Simulation summary

* gaseous [InH3]2, name: indium trihydride dimer: G0W0@ωB97X-D3(BJ)//ωB97X-D3(BJ) binding energy of occupied level 1 (counted from the highest, with levels of like energy grouped) 10.8 eV
* otherwise hydrogen-covered silicon (110) face, band of the antisymmetric Ga-Cl stretch of Cl bonded to Ga (one mode per cell) at the reacting site after the step GaCl3(g) → GaCl2* + Cl* (at two bonded surface atoms (bare Si and bare Si)), in-plane cell area of 1.3 nm²: DFT (PBEsol) (remark: not checked against measurements; the product may have lower forms) infrared intensity (per cell, field normal to the surface) 1.1 km/mol
* ionization equilibrium [Ru(C5H7O2)(H2O)4]⁺ ⇌ H⁺ + [Ru(C5H7O2)(OH)(H2O)3] in aqueous media, ligand, in any protonation state: acetylacetonate: r2SCAN-D4/SMD//B3LYP-D4 with no outer waters and a literature proton hydration energy (remark: the same calculation in ωB97M-V/SMD missed its lab check; the method's mean absolute error on like measurements is 4.0 log units; a structure keeps a stray imaginary mode) pKa at 25 °C 10.4
* N2 adsorbed on Ir(111) precovered with 9.7 O per nm², 1.03 nm² cell: optB88-vdW//rev-vdW-DF2 (remark: the same calculation in rev-vdW-DF2 missed its lab check on clean surfaces; the search may have missed a lower arrangement of the layer) adsorption energy (negative if bound) -0.19 eV